| crystal | symmetry | method | ΔH_f [eV/atom] | observed |
|---|---|---|---|---|
| gallium antimonide | Fm-3m, No. 225 | r2SCAN meta-GGA | 0.06 | GaSb (F-43m): formation enthalpy = -41.8 kJ/mol (298 K) |